[HSE06 + Boltzmann transport with a constant mean free path] IrGa2 (space group Cmcm), r2SCAN structure, axes a < c < b (remark: not checked against measurements): transverse orbital magnetoresistance Δρ/ρ (averaged over three axes, with field times mean free path at 100 T nm) = 0.62 %, transverse orbital magnetoresistance Δρ/ρ (averaged over three axes, with field times mean free path at 1000 T nm) = 24 %, longitudinal orbital magnetoresistance Δρ/ρ (averaged over three axes, with field times mean free path at 100 T nm) = 0.26 %, longitudinal orbital magnetoresistance Δρ/ρ (averaged over three axes, with field times mean free path at 1000 T nm) = 8.1 %
[HSE06 + Boltzmann transport with a constant mean free path] Ba2MgIr4Ge4 (space group Cmcm), r2SCAN structure, axes b < a < c (remark: not checked against measurements): transverse orbital magnetoresistance Δρ/ρ (averaged over three axes, with field times mean free path at 100 T nm) = 3.6 %, transverse orbital magnetoresistance Δρ/ρ (averaged over three axes, with field times mean free path at 1000 T nm) = 95 %, longitudinal orbital magnetoresistance Δρ/ρ (averaged over three axes, with field times mean free path at 100 T nm) = 2.2 %, longitudinal orbital magnetoresistance Δρ/ρ (averaged over three axes, with field times mean free path at 1000 T nm) = 35 %
[PBEsol + Boltzmann transport with a constant mean free path] Ni2SbTe2 (space group P63/mmc, hexagonal), r2SCAN-optimized geometry (remark: not checked against measurements; without dispersion, so weakly bound layers or chains may lie too far apart): transverse orbital magnetoresistance Δρ/ρ (averaged over three axes, with field times mean free path at 100 T nm) = 1.5 %, transverse orbital magnetoresistance Δρ/ρ (averaged over three axes, with field times mean free path at 1000 T nm) = 46 %, longitudinal orbital magnetoresistance Δρ/ρ (averaged over three axes, with field times mean free path at 100 T nm) = 0.43 %, longitudinal orbital magnetoresistance Δρ/ρ (averaged over three axes, with field times mean free path at 1000 T nm) = 6.1 %
[HSE06 + Boltzmann transport with a constant mean free path] LiB (space group P63/mmc), r2SCAN structure (remark: not checked against measurements; the lattice has imaginary phonons at 295 K in one or more functionals): transverse orbital magnetoresistance Δρ/ρ (averaged over three axes, with field times mean free path at 100 T nm) = 1.6 %, transverse orbital magnetoresistance Δρ/ρ (averaged over three axes, with field times mean free path at 1000 T nm) = 42 %, longitudinal orbital magnetoresistance Δρ/ρ (averaged over three axes, with field times mean free path at 100 T nm) = 0.90 %, longitudinal orbital magnetoresistance Δρ/ρ (averaged over three axes, with field times mean free path at 1000 T nm) = 14 %
[LAK + Boltzmann transport with a constant mean free path] ditungsten nitride (space group I41/amd, tetragonal), r2SCAN-optimized geometry (remark: not checked against measurements; the lattice has imaginary phonons at 295 K in one or more functionals): transverse orbital magnetoresistance Δρ/ρ (averaged over three axes, with field times mean free path at 100 T nm) = 1.0 %, transverse orbital magnetoresistance Δρ/ρ (averaged over three axes, with field times mean free path at 1000 T nm) = 37 %, longitudinal orbital magnetoresistance Δρ/ρ (averaged over three axes, with field times mean free path at 100 T nm) = 0.47 %, longitudinal orbital magnetoresistance Δρ/ρ (averaged over three axes, with field times mean free path at 1000 T nm) = 15 %
[r2SCAN + Boltzmann transport with a constant mean free path] ScNiSn (space group P-62m, hexagonal), r2SCAN-optimized geometry (remark: not checked against measurements): transverse orbital magnetoresistance Δρ/ρ (averaged over three axes, with field times mean free path at 100 T nm) = 1.5 %, transverse orbital magnetoresistance Δρ/ρ (averaged over three axes, with field times mean free path at 1000 T nm) = 53 %, longitudinal orbital magnetoresistance Δρ/ρ (averaged over three axes, with field times mean free path at 100 T nm) = 0.64 %, longitudinal orbital magnetoresistance Δρ/ρ (averaged over three axes, with field times mean free path at 1000 T nm) = 22 %
[PBEsol + Boltzmann transport with a constant mean free path] D019 WIr3, r2SCAN-optimized geometry (remark: not checked against measurements): transverse orbital magnetoresistance Δρ/ρ (averaged over three axes, with field times mean free path at 100 T nm) = 0.88 %, transverse orbital magnetoresistance Δρ/ρ (averaged over three axes, with field times mean free path at 1000 T nm) = 28 %, longitudinal orbital magnetoresistance Δρ/ρ (averaged over three axes, with field times mean free path at 100 T nm) = 0.23 %, longitudinal orbital magnetoresistance Δρ/ρ (averaged over three axes, with field times mean free path at 1000 T nm) = 5.4 %
[HSE06 + Boltzmann transport with a constant mean free path] LaZnSn (space group P63/mmc, hexagonal), r2SCAN-optimized geometry (remark: not checked against measurements): transverse orbital magnetoresistance Δρ/ρ (averaged over three axes, with field times mean free path at 100 T nm) = 1.4 %, transverse orbital magnetoresistance Δρ/ρ (averaged over three axes, with field times mean free path at 1000 T nm) = 72 %, longitudinal orbital magnetoresistance Δρ/ρ (averaged over three axes, with field times mean free path at 100 T nm) = 0.17 %, longitudinal orbital magnetoresistance Δρ/ρ (averaged over three axes, with field times mean free path at 1000 T nm) = 6.2 %
[HSE06 + Boltzmann transport with a constant mean free path] V3GeN (space group Cmcm, orthorhombic), r2SCAN-relaxed structure, a < c < b (remark: not checked against measurements; a lower, magnetic state may exist): transverse orbital magnetoresistance Δρ/ρ (averaged over three axes, with field times mean free path at 100 T nm) = 1.8 %, transverse orbital magnetoresistance Δρ/ρ (averaged over three axes, with field times mean free path at 1000 T nm) = 37 %, longitudinal orbital magnetoresistance Δρ/ρ (averaged over three axes, with field times mean free path at 100 T nm) = 0.73 %, longitudinal orbital magnetoresistance Δρ/ρ (averaged over three axes, with field times mean free path at 1000 T nm) = 13 %
[LAK + Boltzmann transport with a constant mean free path] V3CAs (space group Cmcm, orthorhombic), r2SCAN-relaxed structure, a < c < b (remark: not checked against measurements): transverse orbital magnetoresistance Δρ/ρ (averaged over three axes, with field times mean free path at 100 T nm) = 2.1 %, transverse orbital magnetoresistance Δρ/ρ (averaged over three axes, with field times mean free path at 1000 T nm) = 39 %, longitudinal orbital magnetoresistance Δρ/ρ (averaged over three axes, with field times mean free path at 100 T nm) = 0.98 %, longitudinal orbital magnetoresistance Δρ/ρ (averaged over three axes, with field times mean free path at 1000 T nm) = 17 %
[LAK + Boltzmann transport with a constant mean free path] Zr3Te (space group I-4, tetragonal), r2SCAN-optimized geometry (remark: not checked against measurements): transverse orbital magnetoresistance Δρ/ρ (averaged over three axes, with field times mean free path at 100 T nm) = 3.0 %, transverse orbital magnetoresistance Δρ/ρ (averaged over three axes, with field times mean free path at 1000 T nm) = 84 %, longitudinal orbital magnetoresistance Δρ/ρ (averaged over three axes, with field times mean free path at 100 T nm) = 1.3 %, longitudinal orbital magnetoresistance Δρ/ρ (averaged over three axes, with field times mean free path at 1000 T nm) = 21 %
[HSE06 + Boltzmann transport with a constant mean free path] φ-AgIn2 (space group I4/mcm, tetragonal), r2SCAN-optimized geometry (remark: not checked against measurements): transverse orbital magnetoresistance Δρ/ρ (averaged over three axes, with field times mean free path at 100 T nm) = 3.6 %, transverse orbital magnetoresistance Δρ/ρ (averaged over three axes, with field times mean free path at 1000 T nm) = 76 %, longitudinal orbital magnetoresistance Δρ/ρ (averaged over three axes, with field times mean free path at 100 T nm) = 2.1 %, longitudinal orbital magnetoresistance Δρ/ρ (averaged over three axes, with field times mean free path at 1000 T nm) = 33 %
[HSE06 + Boltzmann transport with a constant mean free path] Ca2Cu6P5 (space group I4/mmm, tetragonal), r2SCAN-optimized geometry (remark: not checked against measurements): transverse orbital magnetoresistance Δρ/ρ (averaged over three axes, with field times mean free path at 100 T nm) = 3.2 %, transverse orbital magnetoresistance Δρ/ρ (averaged over three axes, with field times mean free path at 1000 T nm) = 78 %, longitudinal orbital magnetoresistance Δρ/ρ (averaged over three axes, with field times mean free path at 100 T nm) = 0.84 %, longitudinal orbital magnetoresistance Δρ/ρ (averaged over three axes, with field times mean free path at 1000 T nm) = 18 %
[LAK + Boltzmann transport with a constant mean free path] Y5Al3C4 (space group P4/mbm, tetragonal), r2SCAN-optimized geometry (remark: not checked against measurements): transverse orbital magnetoresistance Δρ/ρ (averaged over three axes, with field times mean free path at 100 T nm) = 1.2 %, transverse orbital magnetoresistance Δρ/ρ (averaged over three axes, with field times mean free path at 1000 T nm) = 34 %, longitudinal orbital magnetoresistance Δρ/ρ (averaged over three axes, with field times mean free path at 100 T nm) = 0.35 %, longitudinal orbital magnetoresistance Δρ/ρ (averaged over three axes, with field times mean free path at 1000 T nm) = 7.6 %
[LAK + Boltzmann transport with a constant mean free path] Au3Cd (space group Pm-3m, cubic), r2SCAN-optimized geometry (remark: not checked against measurements): transverse orbital magnetoresistance Δρ/ρ (averaged over three axes, with field times mean free path at 100 T nm) = 2.6 %, transverse orbital magnetoresistance Δρ/ρ (averaged over three axes, with field times mean free path at 1000 T nm) = 43 %, longitudinal orbital magnetoresistance Δρ/ρ (averaged over three axes, with field times mean free path at 100 T nm) = 1.5 %, longitudinal orbital magnetoresistance Δρ/ρ (averaged over three axes, with field times mean free path at 1000 T nm) = 18 %
[HSE06 + Boltzmann transport with a constant mean free path] α-molybdenum digermanide, r2SCAN-optimized geometry with lattice parameters b < a < c (remark: not checked against measurements; its Fermi surface is small, so slight doping could change this greatly): transverse orbital magnetoresistance Δρ/ρ (averaged over three axes, with field times mean free path at 100 T nm) = 4.5 %, transverse orbital magnetoresistance Δρ/ρ (averaged over three axes, with field times mean free path at 1000 T nm) = 150 %, longitudinal orbital magnetoresistance Δρ/ρ (averaged over three axes, with field times mean free path at 100 T nm) = 1.7 %, longitudinal orbital magnetoresistance Δρ/ρ (averaged over three axes, with field times mean free path at 1000 T nm) = 16 %
[LAK + Boltzmann transport with a constant mean free path] Sc3PbC (space group Pm-3m, cubic), r2SCAN-optimized geometry (remark: not checked against measurements): transverse orbital magnetoresistance Δρ/ρ (averaged over three axes, with field times mean free path at 100 T nm) = 0.33 %, transverse orbital magnetoresistance Δρ/ρ (averaged over three axes, with field times mean free path at 1000 T nm) = 14 %, longitudinal orbital magnetoresistance Δρ/ρ (averaged over three axes, with field times mean free path at 100 T nm) = 0.076 %, longitudinal orbital magnetoresistance Δρ/ρ (averaged over three axes, with field times mean free path at 1000 T nm) = 1.8 %
[r2SCAN + Boltzmann transport with a constant mean free path] C15 LaIr2, r2SCAN-optimized geometry (remark: not checked against measurements): transverse orbital magnetoresistance Δρ/ρ (averaged over three axes, with field times mean free path at 100 T nm) = 2.8 %, transverse orbital magnetoresistance Δρ/ρ (averaged over three axes, with field times mean free path at 1000 T nm) = 59 %, longitudinal orbital magnetoresistance Δρ/ρ (averaged over three axes, with field times mean free path at 100 T nm) = 0.78 %, longitudinal orbital magnetoresistance Δρ/ρ (averaged over three axes, with field times mean free path at 1000 T nm) = 10 %
[HSE06 + Boltzmann transport with a constant mean free path] LaOsGe3 (space group I4mm, tetragonal), r2SCAN-optimized geometry (remark: not checked against measurements): transverse orbital magnetoresistance Δρ/ρ (averaged over three axes, with field times mean free path at 100 T nm) = 0.53 %, transverse orbital magnetoresistance Δρ/ρ (averaged over three axes, with field times mean free path at 1000 T nm) = 24 %, longitudinal orbital magnetoresistance Δρ/ρ (averaged over three axes, with field times mean free path at 100 T nm) = 0.16 %, longitudinal orbital magnetoresistance Δρ/ρ (averaged over three axes, with field times mean free path at 1000 T nm) = 7.4 %
[PBEsol + Boltzmann transport with a constant mean free path] SrCd2 (space group Imma), r2SCAN structure, axes a < b < c (remark: not checked against measurements): transverse orbital magnetoresistance Δρ/ρ (averaged over three axes, with field times mean free path at 100 T nm) = 3.3 %, transverse orbital magnetoresistance Δρ/ρ (averaged over three axes, with field times mean free path at 1000 T nm) = 78 %, longitudinal orbital magnetoresistance Δρ/ρ (averaged over three axes, with field times mean free path at 100 T nm) = 1.9 %, longitudinal orbital magnetoresistance Δρ/ρ (averaged over three axes, with field times mean free path at 1000 T nm) = 30 %
[r2SCAN + SOC + Boltzmann transport with a constant mean free path] hexagonal Laves phase ReBe2, r2SCAN-optimized geometry (remark: not checked against measurements): transverse orbital magnetoresistance Δρ/ρ (averaged over three axes, with field times mean free path at 100 T nm) = 1.1 %, transverse orbital magnetoresistance Δρ/ρ (averaged over three axes, with field times mean free path at 1000 T nm) = 36 %, longitudinal orbital magnetoresistance Δρ/ρ (averaged over three axes, with field times mean free path at 100 T nm) = 0.41 %, longitudinal orbital magnetoresistance Δρ/ρ (averaged over three axes, with field times mean free path at 1000 T nm) = 11 %
[LAK + Boltzmann transport with a constant mean free path] YMgTl (space group P-62m, hexagonal), r2SCAN-optimized geometry (remark: not checked against measurements): transverse orbital magnetoresistance Δρ/ρ (averaged over three axes, with field times mean free path at 100 T nm) = 2.1 %, transverse orbital magnetoresistance Δρ/ρ (averaged over three axes, with field times mean free path at 1000 T nm) = 110 %, longitudinal orbital magnetoresistance Δρ/ρ (averaged over three axes, with field times mean free path at 100 T nm) = 0.58 %, longitudinal orbital magnetoresistance Δρ/ρ (averaged over three axes, with field times mean free path at 1000 T nm) = 12 %
[LAK + Boltzmann transport with a constant mean free path] Ca2Ni3Ge2 (space group Pmma), r2SCAN structure, axes b < c < a (remark: not checked against measurements): transverse orbital magnetoresistance Δρ/ρ (averaged over three axes, with field times mean free path at 100 T nm) = 2.3 %, transverse orbital magnetoresistance Δρ/ρ (averaged over three axes, with field times mean free path at 1000 T nm) = 54 %, longitudinal orbital magnetoresistance Δρ/ρ (averaged over three axes, with field times mean free path at 100 T nm) = 1.1 %, longitudinal orbital magnetoresistance Δρ/ρ (averaged over three axes, with field times mean free path at 1000 T nm) = 16 %
[HSE06 + Boltzmann transport with a constant mean free path] Cu5As2 (space group Ibam), r2SCAN structure, axes c < a < b (remark: not checked against measurements): transverse orbital magnetoresistance Δρ/ρ (averaged over three axes, with field times mean free path at 100 T nm) = 2.6 %, transverse orbital magnetoresistance Δρ/ρ (averaged over three axes, with field times mean free path at 1000 T nm) = 63 %, longitudinal orbital magnetoresistance Δρ/ρ (averaged over three axes, with field times mean free path at 100 T nm) = 1.9 %, longitudinal orbital magnetoresistance Δρ/ρ (averaged over three axes, with field times mean free path at 1000 T nm) = 38 %